| Formula | System | Functional | Remark | Result |
|---|---|---|---|---|
| free-standing (001) slab of polar orthorhombic (Pca21) Hf<sub>0.5</sub>Zr<sub>0.5</sub>O<sub>2</sub> with 6 cation layers | polar axis c, Hf and Zr in alternate planes, 1×2 cell, with 2 × (OH⁻ added on the positive face and H⁺ added on the negative face), doped with 1 N for O and 1 F for O per 53 Å² cell, dopants in the outermost cation layer at the polarization's positive face | r²SCAN on r²SCAN+rVV10 geometries | not checked against measurements; includes a lasting rearrangement of the host | solution energy (taking up HF and NH3 and giving off H2O) 0.154 eV per N |
| free-standing (010) slab of polar orthorhombic (Pca21) HfO<sub>2</sub> with 6 cation layers | polar axis c, 2×1 cell, bare, doped with 2 N for O and 1 O vacancy per 53 Å² cell, dopants in the middle layers | PBEsol on r²SCAN+rVV10 geometries | not checked against measurements; the doped film is only metastable; includes a rearrangement of a face | solution energy (taking up NH3 and giving off H2O) 2.498 eV per N |